Simulation summary

YbAuIn (space group #189); DFT-PBEsol; phonon-limited TCR at 300 K with SOC: 0.343 % per K